Relaxed structures from a DFT study of HI adsorbed on Al-terminated Ni2Al3(10-11)

They can include metastable forms and reference structures, such as a clean host or a free molecule. Learned potentials proposed many of the starting structures, and made any amorphous part.

A slab (Al60HINi30), relaxed in rev-vdW-DF2 with the first 50 atoms held:
92
Lattice="11.7163 0 0 -5.5533 10.3166 0 0 0 25" pbc="T T F"
Al 5.361 1.13 6
Al 1.908 3.193 6
Al -1.546 5.256 6
Al 6.716 7.32 6
Al 3.262 9.383 6
Al 2.685 0.572 6.107
Al 8.154 1.882 6.054
Al -0.769 2.635 6.107
Al 4.7 3.946 6.054
Al 7.493 4.698 6.107
Al 1.246 6.009 6.054
Al 4.039 6.762 6.107
Al -2.208 8.072 6.054
Al 0.585 8.825 6.107
Al 6.055 10.136 6.054
Ni 9.837 0.777 7.418
Ni 6.383 2.841 7.418
Ni 2.929 4.904 7.418
Ni -0.524 6.967 7.418
Ni -3.978 9.031 7.418
Ni 7.162 0.221 7.528
Ni 3.708 2.284 7.528
Ni 0.254 4.348 7.528
Ni -3.2 6.411 7.528
Ni 5.063 8.474 7.528
Al 2.598 0.427 8.839
Al -0.856 2.49 8.839
Al 7.407 4.553 8.839
Al 3.953 6.617 8.839
Al 0.499 8.68 8.839
Al 5.391 1.179 8.892
Al 8.184 1.932 8.946
Al 1.937 3.243 8.892
Al 4.73 3.995 8.946
Al -1.517 5.306 8.892
Al 1.276 6.059 8.946
Al 6.746 7.369 8.892
Al -2.178 8.122 8.946
Al 3.292 9.433 8.892
Al 6.085 10.185 8.946
Ni 7.074 0.074 10.257
Ni 3.62 2.138 10.257
Ni 0.166 4.201 10.257
Ni -3.287 6.264 10.257
Ni 4.975 8.328 10.257
Ni 0.945 1.582 10.366
Ni 9.207 3.645 10.366
Ni 5.753 5.708 10.366
Ni 2.299 7.771 10.366
Ni -1.155 9.835 10.366
Al 8.113 1.796 11.646
Al 4.653 3.862 11.643
Al 1.197 5.923 11.644
Al -2.264 7.996 11.642
Al 2.61 0.437 11.703
Al 7.419 4.569 11.712
Al 3.974 6.645 11.725
Al 0.51 8.702 11.709
Al 5.997 10.044 11.653
Al 5.417 1.219 11.776
Al -0.83 2.543 11.752
Al 1.965 3.28 11.767
Al -1.498 5.357 11.761
Al 6.773 7.403 11.778
Al 3.309 9.477 11.757
Ni 9.896 0.845 13.246
Ni 0.834 1.399 13.161
Ni 9.101 3.462 13.206
Ni 5.641 5.516 13.206
Ni 2.197 7.587 13.191
Ni -1.262 9.643 13.21
Ni 6.439 2.923 13.285
Ni 2.974 4.982 13.265
Ni -0.478 7.061 13.262
Ni -3.942 9.122 13.281
Al 2.732 0.665 14.439
Al 8.016 1.599 14.425
Al 4.504 3.637 14.411
Al 1.096 5.77 14.428
Al -2.406 7.755 14.405
Al 3.298 9.343 14.444
Al 5.369 1.099 14.482
Al 1.826 3.191 14.467
Al 7.557 4.802 14.453
Al -1.507 5.205 14.455
Al 4.059 6.791 14.502
Al 6.654 7.33 14.485
Al 0.647 8.894 14.461
Al 5.934 9.946 14.517
Al -0.778 2.617 14.582
I -0.004 0.577 17.266
H 6.382 9.375 17.997

A slab (Al60HINi30), relaxed in rev-vdW-DF2 with the first 50 atoms held:
92
Lattice="11.7163 0 0 -5.5533 10.3166 0 0 0 25" pbc="T T F"
Al 5.361 1.13 6
Al 1.908 3.193 6
Al -1.546 5.256 6
Al 6.716 7.32 6
Al 3.262 9.383 6
Al 2.685 0.572 6.107
Al 8.154 1.882 6.054
Al -0.769 2.635 6.107
Al 4.7 3.946 6.054
Al 7.493 4.698 6.107
Al 1.246 6.009 6.054
Al 4.039 6.762 6.107
Al -2.208 8.072 6.054
Al 0.585 8.825 6.107
Al 6.055 10.136 6.054
Ni 9.837 0.777 7.418
Ni 6.383 2.841 7.418
Ni 2.929 4.904 7.418
Ni -0.524 6.967 7.418
Ni -3.978 9.031 7.418
Ni 7.162 0.221 7.528
Ni 3.708 2.284 7.528
Ni 0.254 4.348 7.528
Ni -3.2 6.411 7.528
Ni 5.063 8.474 7.528
Al 2.598 0.427 8.839
Al -0.856 2.49 8.839
Al 7.407 4.553 8.839
Al 3.953 6.617 8.839
Al 0.499 8.68 8.839
Al 5.391 1.179 8.892
Al 8.184 1.932 8.946
Al 1.937 3.243 8.892
Al 4.73 3.995 8.946
Al -1.517 5.306 8.892
Al 1.276 6.059 8.946
Al 6.746 7.369 8.892
Al -2.178 8.122 8.946
Al 3.292 9.433 8.892
Al 6.085 10.185 8.946
Ni 7.074 0.074 10.257
Ni 3.62 2.138 10.257
Ni 0.166 4.201 10.257
Ni -3.287 6.264 10.257
Ni 4.975 8.328 10.257
Ni 0.945 1.582 10.366
Ni 9.207 3.645 10.366
Ni 5.753 5.708 10.366
Ni 2.299 7.771 10.366
Ni -1.155 9.835 10.366
Al 8.098 1.814 11.621
Al 5.996 10.066 11.639
Al 2.618 0.457 11.735
Al 5.428 1.208 11.733
Al -0.848 2.518 11.696
Al 4.636 3.838 11.658
Al 7.435 4.57 11.705
Al 1.216 5.934 11.655
Al 3.966 6.651 11.73
Al -2.268 7.982 11.666
Al 0.514 8.685 11.715
Al 1.955 3.289 11.777
Al -1.477 5.346 11.774
Al 6.751 7.423 11.761
Al 3.304 9.492 11.763
Ni 5.671 5.513 13.085
Ni 9.878 0.919 13.225
Ni 0.844 1.407 13.194
Ni 6.407 2.91 13.183
Ni 9.077 3.461 13.238
Ni -1.265 9.646 13.2
Ni 3.017 4.971 13.324
Ni -0.471 7.054 13.296
Ni 2.204 7.569 13.285
Ni -3.961 9.094 13.292
Al 5.252 1.181 14.409
Al 7.916 1.556 14.361
Al -0.671 2.782 14.423
Al 1.038 5.63 14.403
Al 5.866 9.908 14.402
Al 2.673 0.55 14.525
Al 2.033 3.106 14.473
Al -1.65 5.278 14.468
Al 4.129 6.77 14.499
Al 6.729 7.234 14.477
Al -2.355 7.849 14.474
Al 0.659 8.969 14.45
Al 3.306 9.375 14.457
Al 4.681 3.812 14.585
Al 7.435 4.654 14.553
H 5.358 7.114 15.706
I 6.083 4.189 16.997

A slab (Al60HINi30), relaxed in rev-vdW-DF2 with the first 50 atoms held:
92
Lattice="11.7163 0 0 -5.5533 10.3166 0 0 0 25" pbc="T T F"
Al 5.361 1.13 6
Al 1.908 3.193 6
Al -1.546 5.256 6
Al 6.716 7.32 6
Al 3.262 9.383 6
Al 2.685 0.572 6.107
Al 8.154 1.882 6.054
Al -0.769 2.635 6.107
Al 4.7 3.946 6.054
Al 7.493 4.698 6.107
Al 1.246 6.009 6.054
Al 4.039 6.762 6.107
Al -2.208 8.072 6.054
Al 0.585 8.825 6.107
Al 6.055 10.136 6.054
Ni 9.837 0.777 7.418
Ni 6.383 2.841 7.418
Ni 2.929 4.904 7.418
Ni -0.524 6.967 7.418
Ni -3.978 9.031 7.418
Ni 7.162 0.221 7.528
Ni 3.708 2.284 7.528
Ni 0.254 4.348 7.528
Ni -3.2 6.411 7.528
Ni 5.063 8.474 7.528
Al 2.598 0.427 8.839
Al -0.856 2.49 8.839
Al 7.407 4.553 8.839
Al 3.953 6.617 8.839
Al 0.499 8.68 8.839
Al 5.391 1.179 8.892
Al 8.184 1.932 8.946
Al 1.937 3.243 8.892
Al 4.73 3.995 8.946
Al -1.517 5.306 8.892
Al 1.276 6.059 8.946
Al 6.746 7.369 8.892
Al -2.178 8.122 8.946
Al 3.292 9.433 8.892
Al 6.085 10.185 8.946
Ni 7.074 0.074 10.257
Ni 3.62 2.138 10.257
Ni 0.166 4.201 10.257
Ni -3.287 6.264 10.257
Ni 4.975 8.328 10.257
Ni 0.945 1.582 10.366
Ni 9.207 3.645 10.366
Ni 5.753 5.708 10.366
Ni 2.299 7.771 10.366
Ni -1.155 9.835 10.366
Al 8.103 1.798 11.64
Al 4.651 3.86 11.633
Al 1.195 5.925 11.633
Al -2.257 7.987 11.64
Al 6.004 10.05 11.646
Al 2.609 0.447 11.715
Al -0.844 2.509 11.715
Al 7.421 4.58 11.72
Al 3.961 6.631 11.7
Al 0.516 8.705 11.72
Al 5.413 1.217 11.769
Al 1.959 3.28 11.775
Al -1.494 5.343 11.769
Al 6.773 7.408 11.769
Al 3.313 9.475 11.769
Ni 0.83 1.389 13.216
Ni 9.092 3.458 13.2
Ni 2.979 4.986 13.249
Ni 5.631 5.518 13.205
Ni 2.189 7.573 13.204
Ni -1.265 9.645 13.2
Ni 9.887 0.856 13.27
Ni 6.432 2.914 13.262
Ni -0.483 7.045 13.262
Ni -3.932 9.111 13.271
Al 7.992 1.61 14.42
Al 4.522 3.635 14.391
Al 1.058 5.706 14.392
Al -2.37 7.8 14.419
Al 5.876 9.837 14.428
Al 2.734 0.64 14.471
Al 5.363 1.091 14.473
Al -0.732 2.71 14.47
Al 1.893 3.17 14.489
Al 7.514 4.747 14.482
Al -1.581 5.239 14.473
Al 4.084 6.837 14.464
Al 6.717 7.285 14.47
Al 0.618 8.866 14.482
Al 3.231 9.367 14.47
I 3.361 5.625 17.264
H 3.967 6.638 18.437

A slab (Al60HINi30), relaxed in rev-vdW-DF2 with the first 50 atoms held:
92
Lattice="11.7163 0 0 -5.5533 10.3166 0 0 0 25" pbc="T T F"
Al 5.361 1.13 6
Al 1.908 3.193 6
Al -1.546 5.256 6
Al 6.716 7.32 6
Al 3.262 9.383 6
Al 2.685 0.572 6.107
Al 8.154 1.882 6.054
Al -0.769 2.635 6.107
Al 4.7 3.946 6.054
Al 7.493 4.698 6.107
Al 1.246 6.009 6.054
Al 4.039 6.762 6.107
Al -2.208 8.072 6.054
Al 0.585 8.825 6.107
Al 6.055 10.136 6.054
Ni 9.837 0.777 7.418
Ni 6.383 2.841 7.418
Ni 2.929 4.904 7.418
Ni -0.524 6.967 7.418
Ni -3.978 9.031 7.418
Ni 7.162 0.221 7.528
Ni 3.708 2.284 7.528
Ni 0.254 4.348 7.528
Ni -3.2 6.411 7.528
Ni 5.063 8.474 7.528
Al 2.598 0.427 8.839
Al -0.856 2.49 8.839
Al 7.407 4.553 8.839
Al 3.953 6.617 8.839
Al 0.499 8.68 8.839
Al 5.391 1.179 8.892
Al 8.184 1.932 8.946
Al 1.937 3.243 8.892
Al 4.73 3.995 8.946
Al -1.517 5.306 8.892
Al 1.276 6.059 8.946
Al 6.746 7.369 8.892
Al -2.178 8.122 8.946
Al 3.292 9.433 8.892
Al 6.085 10.185 8.946
Ni 7.074 0.074 10.257
Ni 3.62 2.138 10.257
Ni 0.166 4.201 10.257
Ni -3.287 6.264 10.257
Ni 4.975 8.328 10.257
Ni 0.945 1.582 10.366
Ni 9.207 3.645 10.366
Ni 5.753 5.708 10.366
Ni 2.299 7.771 10.366
Ni -1.155 9.835 10.366
Al 8.107 1.798 11.643
Al 4.651 3.859 11.644
Al 1.19 5.933 11.642
Al 6.014 10.049 11.646
Al -0.843 2.506 11.712
Al 7.428 4.581 11.725
Al 3.964 6.638 11.709
Al -2.266 7.981 11.653
Al 0.511 8.691 11.703
Al 2.624 0.479 11.751
Al 5.419 1.217 11.767
Al 1.957 3.293 11.761
Al -1.49 5.34 11.779
Al 6.763 7.413 11.757
Al 3.318 9.473 11.776
Ni 0.839 1.399 13.206
Ni 9.095 3.453 13.207
Ni 5.651 5.524 13.191
Ni 2.192 7.58 13.21
Ni -3.92 9.098 13.246
Ni -1.266 9.653 13.162
Ni 9.893 0.86 13.284
Ni 6.428 2.919 13.266
Ni 2.976 4.997 13.262
Ni -0.488 7.059 13.281
Al 7.959 1.575 14.411
Al 4.55 3.706 14.428
Al 1.049 5.692 14.405
Al 6.752 7.28 14.445
Al 0.633 8.918 14.44
Al 5.916 9.852 14.424
Al 5.281 1.127 14.467
Al -0.706 2.738 14.453
Al 1.947 3.142 14.455
Al 7.513 4.729 14.501
Al -1.608 5.267 14.486
Al 4.101 6.831 14.461
Al -2.328 7.884 14.518
Al 3.269 9.352 14.482
Al 2.677 0.555 14.58
I -2.108 8.833 17.267
H -1.901 7.313 18.002

A slab (Al60HINi30), relaxed in rev-vdW-DF2 with the first 50 atoms held:
92
Lattice="11.7163 0 0 -5.5533 10.3166 0 0 0 25" pbc="T T F"
Al 5.361 1.13 6
Al 1.908 3.193 6
Al -1.546 5.256 6
Al 6.716 7.32 6
Al 3.262 9.383 6
Al 2.685 0.572 6.107
Al 8.154 1.882 6.054
Al -0.769 2.635 6.107
Al 4.7 3.946 6.054
Al 7.493 4.698 6.107
Al 1.246 6.009 6.054
Al 4.039 6.762 6.107
Al -2.208 8.072 6.054
Al 0.585 8.825 6.107
Al 6.055 10.136 6.054
Ni 9.837 0.777 7.418
Ni 6.383 2.841 7.418
Ni 2.929 4.904 7.418
Ni -0.524 6.967 7.418
Ni -3.978 9.031 7.418
Ni 7.162 0.221 7.528
Ni 3.708 2.284 7.528
Ni 0.254 4.348 7.528
Ni -3.2 6.411 7.528
Ni 5.063 8.474 7.528
Al 2.598 0.427 8.839
Al -0.856 2.49 8.839
Al 7.407 4.553 8.839
Al 3.953 6.617 8.839
Al 0.499 8.68 8.839
Al 5.391 1.179 8.892
Al 8.184 1.932 8.946
Al 1.937 3.243 8.892
Al 4.73 3.995 8.946
Al -1.517 5.306 8.892
Al 1.276 6.059 8.946
Al 6.746 7.369 8.892
Al -2.178 8.122 8.946
Al 3.292 9.433 8.892
Al 6.085 10.185 8.946
Ni 7.074 0.074 10.257
Ni 3.62 2.138 10.257
Ni 0.166 4.201 10.257
Ni -3.287 6.264 10.257
Ni 4.975 8.328 10.257
Ni 0.945 1.582 10.366
Ni 9.207 3.645 10.366
Ni 5.753 5.708 10.366
Ni 2.299 7.771 10.366
Ni -1.155 9.835 10.366
Al -2.266 8.002 11.64
Al 5.998 10.068 11.621
Al 2.605 0.455 11.696
Al 8.09 1.775 11.658
Al -0.827 2.507 11.705
Al 4.67 3.87 11.655
Al 7.42 4.587 11.73
Al 1.185 5.918 11.666
Al 3.968 6.622 11.716
Al 0.518 8.71 11.736
Al 3.328 9.461 11.733
Al 5.409 1.226 11.777
Al 1.976 3.283 11.774
Al -1.513 5.36 11.761
Al 6.758 7.429 11.763
Ni 9.125 3.449 13.084
Ni 9.86 0.848 13.184
Ni 0.814 1.399 13.239
Ni 2.188 7.583 13.2
Ni -3.938 9.172 13.225
Ni -1.256 9.661 13.193
Ni 6.47 2.908 13.323
Ni 2.982 4.991 13.297
Ni 5.658 5.506 13.284
Ni -0.509 7.03 13.294
Al 2.782 0.719 14.423
Al 4.491 3.567 14.403
Al -2.397 7.846 14.403
Al 3.152 9.434 14.408
Al 5.816 9.809 14.361
Al 5.486 1.043 14.473
Al 1.803 3.215 14.468
Al 7.583 4.708 14.498
Al -1.534 5.171 14.477
Al 1.099 5.788 14.476
Al 4.113 6.905 14.451
Al 6.759 7.312 14.457
Al 0.574 8.804 14.525
Al 8.133 1.75 14.585
Al -0.829 2.593 14.553
H 8.812 5.056 15.701
I 9.53 2.131 16.998
